Simulation summary

Compound & System & Method & Remark & Initial-state O 1s binding energy relative to the average for oxygen in the defect-free film [eV] & Initial-state ΔBE(O 1s) vs. the same atom without the defect [eV] \\
\hline
amorphous mixed oxide of indium, gallium and zinc in the atomic proportions 1:2:1 & O atom (neighbours Zn at 1.88 Å (which has 4 O), Zn at 1.96 Å (3 O), Ga at 1.98 Å (6 O), Zn at 2.09 Å (4 O); 2.62 Å from the defect) at interstitial H (charge -1; as H on metal; nearest metals Zn at 1.6 Å, Zn at 1.8 Å, Zn at 2.9 Å, In at 3.3 Å and Ga at 3.5 Å) & r2SCAN meta-GGA & not checked against measurements; a learned potential made the glass; usually not the lowest form at this charge; includes a lasting rearrangement of the glass; without the cell's charged background, about 0.2 eV higher per unit of positive charge; with the core hole its sign may differ & -0.15 & 0.48 \\
amorphous mixed oxide of indium, gallium and zinc in the atomic proportions 10:1:1 & O atom (bonded to 4 In; 2.75 Å from the defect) at an O vacancy (charge 0; the missing O was bonded to 4 In; nearest metals In at 1.8 Å, In at 2.0 Å, In at 2.4 Å, In at 2.7 Å and In at 3.9 Å) & r2SCAN meta-GGA & not checked against measurements; a learned potential made the glass; with the core hole its sign may differ & 0.29 & 0.11 \\
amorphous In-Ga-Zn oxide (In:Ga:Zn = 3:2:1) & O atom (bonded to 1 In, 2 Ga and 1 Zn; 2.64 Å from the defect) at interstitial H (charge -1; as H on metal; nearest metals In at 1.8 Å, Ga at 1.9 Å, Ga at 2.3 Å, In at 2.6 Å and Ga at 3.7 Å) & r2SCAN meta-GGA & not checked against measurements; a learned potential made the glass; usually not the lowest form at this charge; includes a lasting rearrangement of the glass; without the cell's charged background, about 0.2 eV higher per unit of positive charge; with the core hole its sign may differ & 0.52 & 0.10 \\
amorphous Ga-Zn mixed oxide with a molar Ga-to-Zn ratio of 1:5 & O atom (bonded to 4 Zn; 2.57 Å from the defect) at an O vacancy holding two H (charge +2; as one H on metal and a hydroxyl; the missing O was bonded to 1 Ga and 3 Zn; nearest metals Ga at 1.7 Å, Zn at 2.1 Å, Zn at 2.1 Å, Zn at 2.3 Å and Zn at 3.4 Å) & r2SCAN meta-GGA & not checked against measurements; a learned potential made the glass; without the cell's charged background, about 0.2 eV higher per unit of positive charge; with the core hole its sign may differ & 0.02 & 0.18 \\
amorphous Ga-Zn oxide (Ga:Zn = 5:1) & O atom (neighbours Ga at 1.80 Å (which has 4 O), Ga at 1.80 Å (4 O); 2.58 Å from the defect) at an O vacancy with one H 2.9 Å away (charge -1; as H on metal; the missing O was bonded to 3 Ga; the metals nearest to the vacant site are Ga at 1.5 Å, Ga at 1.6 Å, Ga at 2.1 Å, Ga at 3.1 Å and Ga at 3.5 Å) & r2SCAN meta-GGA & not checked against measurements; a learned potential made the glass; metals trap two of the electrons; without the cell's charged background, about 0.2 eV higher per unit of positive charge; with the core hole its sign may differ & -0.61 & -0.97 \\
amorphous In-Zn mixed oxide with a molar In-to-Zn ratio of 2:1 & O atom (neighbours Zn at 1.94 Å (which has 4 O), In at 2.05 Å (4 O), In at 2.10 Å (5 O); 3.28 Å from the defect) at an O vacancy holding one H (charge +1; as H on metal; the missing O was bonded to 1 In and 2 Zn; nearest metals Zn at 1.9 Å, In at 1.9 Å, Zn at 2.4 Å, In at 3.4 Å and In at 3.5 Å) & r2SCAN meta-GGA & not checked against measurements; a learned potential made the glass; without the cell's charged background, about 0.2 eV higher per unit of positive charge; with the core hole its sign may differ & -0.08 & -0.22 \\
amorphous mixed oxide of indium, gallium and zinc in the atomic proportions 1:3:2 & O atom (bonded to 2 Ga and 2 Zn; to 2 Ga and 1 Zn without the defect; 3.80 Å from the defect) at an O vacancy (charge +2; the missing O was bonded to 2 In, 1 Ga and 1 Zn; nearest metals Zn at 2.2 Å, In at 2.3 Å, In at 2.3 Å, Ga at 2.9 Å and Ga at 3.2 Å) & r2SCAN meta-GGA & not checked against measurements; a learned potential made the glass; without the cell's charged background, about 0.2 eV higher per unit of positive charge; with the core hole its sign may differ & 0.54 & 0.22 \\
amorphous Ga-Zn oxide (Ga:Zn = 2:1) & O atom (bonded to 2 Ga and 1 Zn; 2.87 Å from the defect) at an O vacancy with one H 2.5 Å away (charge -1; as H on metal; the missing O was bonded to 2 Ga and 2 Zn; the metals nearest to the vacant site are Zn at 1.6 Å, Ga at 2.1 Å, Ga at 2.2 Å, Zn at 2.4 Å and Ga at 3.6 Å) & r2SCAN meta-GGA & not checked against measurements; a learned potential made the glass; metals trap two of the electrons; without the cell's charged background, about 0.2 eV higher per unit of positive charge; with the core hole its sign may differ & -0.44 & 0.60 \\
amorphous mixed oxide of indium, gallium and zinc in the atomic proportions 2:1:2 & O atom (of a hydroxyl; neighbours Ga at 1.82 Å (which has 4 O), Zn at 1.99 Å (4 O); H at 1.000 Å; 1.0 Å from the defect) at interstitial H (charge -1; as a hydroxyl; nearest metals Ga at 2.3 Å, Zn at 2.4 Å, In at 2.9 Å, Zn at 3.1 Å and In at 3.3 Å) & r2SCAN meta-GGA & not checked against measurements; a learned potential made the glass; the structure isn't a minimum in HSE06; metals trap two of the electrons, and in HSE06 such forms are almost never as stable as charge +1; includes a lasting rearrangement of the glass; without the cell's charged background, about 0.2 eV higher per unit of positive charge; with the core hole its sign may differ & 0.32 & 0.71 \\
InGaZnO4 quenched into the amorphous state at 3 K ps⁻¹ & O atom (bonded to 1 In and 2 Ga; 3.91 Å from the defect) at interstitial H (charge -1; as a hydroxyl; nearest metals Ga at 2.4 Å, Zn at 2.4 Å, In at 2.5 Å, In at 2.8 Å and Ga at 3.3 Å) & r2SCAN meta-GGA & not checked against measurements; a learned potential made the glass; it may ionize in a larger cell; metals trap two of the electrons, and in HSE06 such forms are almost never as stable as charge +1; includes a lasting rearrangement of the glass; without the cell's charged background, about 0.2 eV higher per unit of positive charge; with the core hole its sign may differ & -0.07 & 0.00 \\
amorphous In-Zn mixed oxide with a molar In-to-Zn ratio of 5:1 & O atom (bonded to 3 In; 2.57 Å from the defect) at an O vacancy holding one H (charge -1; as H on metal; the missing O was bonded to 4 In; nearest metals In at 2.0 Å, In at 2.2 Å, In at 2.3 Å, In at 2.4 Å and Zn at 3.3 Å) & r2SCAN meta-GGA & not checked against measurements; a learned potential made the glass; it may ionize in a larger cell; metals trap two of the electrons, and in HSE06 such forms are almost never as stable as charge +1; without the cell's charged background, about 0.2 eV higher per unit of positive charge; with the core hole its sign may differ & -0.06 & 0.10 \\
amorphous In-Ga oxide (In:Ga = 2:1) & O atom (bonded to 3 Ga; 2.65 Å from the defect) at an O vacancy holding two H (charge 0; as two H on metals; the missing O was bonded to 2 In and 2 Ga; nearest metals Ga at 2.0 Å, Ga at 2.0 Å, In at 2.6 Å, In at 2.6 Å and Ga at 3.5 Å) & r2SCAN meta-GGA & not checked against measurements; a learned potential made the glass; with the core hole its sign may differ & 0.58 & 0.01 \\
amorphous mixed oxide of indium, gallium and zinc in the atomic proportions 2:1:3 & O atom (bonded to 1 In, 1 Ga and 2 Zn; 3.05 Å from the defect) at an O vacancy holding one H (charge -1; as H on metal; the missing O was bonded to 2 In, 1 Ga and 1 Zn; nearest metals In at 2.0 Å, In at 2.2 Å, Zn at 2.5 Å, Ga at 3.0 Å and Zn at 3.1 Å) & r2SCAN meta-GGA & not checked against measurements; a learned potential made the glass; metals trap two of the electrons, and in HSE06 such forms are almost never as stable as charge +1; without the cell's charged background, about 0.2 eV higher per unit of positive charge; with the core hole its sign may differ & 0.18 & 0.01 \\
amorphous Ga-Zn mixed oxide with a molar Ga-to-Zn ratio of 1:1 & O atom (of a hydroxyl; neighbours Ga at 1.98 Å (which has 5 O), Zn at 1.98 Å (4 O), Zn at 2.00 Å (4 O); H at 1.019 Å; 1.02 Å from the defect) at interstitial H (charge +1; as a hydroxyl; nearest metals Zn at 2.3 Å, Ga at 2.3 Å, Zn at 2.4 Å, Ga at 2.6 Å and Ga at 2.6 Å) & r2SCAN meta-GGA & not checked against measurements; a learned potential made the glass; without the cell's charged background, about 0.2 eV higher per unit of positive charge; with the core hole its sign may differ & 0.51 & 0.87 \\
amorphous mixed oxide of indium, gallium and zinc in the atomic proportions 3:1:1 & O atom (bonded to 3 In and 1 Ga; to 2 In and 1 Ga without the defect; 2.67 Å from the defect) at interstitial H (charge +1; as a hydroxyl; nearest metals Ga at 2.4 Å, Zn at 2.4 Å, Zn at 2.7 Å, In at 3.0 Å and In at 3.2 Å) & r2SCAN meta-GGA & not checked against measurements; a learned potential made the glass; without the cell's charged background, about 0.2 eV higher per unit of positive charge; with the core hole its sign may differ & 0.19 & 0.34 \\
amorphous In-Ga oxide (In:Ga = 1:1) & O atom (bonded to 1 In and 2 Ga; 3.84 Å from the defect) at an O vacancy holding one H (charge -1; as H on metal; the missing O was bonded to 2 In and 1 Ga; nearest metals Ga at 1.9 Å, In at 2.3 Å, In at 2.5 Å, In at 3.6 Å and Ga at 3.7 Å) & r2SCAN meta-GGA & not checked against measurements; a learned potential made the glass; it may ionize in a larger cell; metals trap two of the electrons, and in HSE06 such forms are almost never as stable as charge +1; without the cell's charged background, about 0.2 eV higher per unit of positive charge; with the core hole its sign may differ & -0.43 & -0.38 \\